Computed values

| Formula | Space group | Method | Remark | Energy of mixing ΔE_mix (reference states: ZrAu and ScAu, both in space group P4/nmm) [meV/atom] |
|---|---|---|---|---|
| ZrScAu2 | P4mm | HSE | doubtful: the cell and its end members may not have kept one structure | 65.12 |
| Zr3ScAu4 | I4mm | revTPSS | doubtful: it includes the strain energy of another functional's geometry | 7.073 |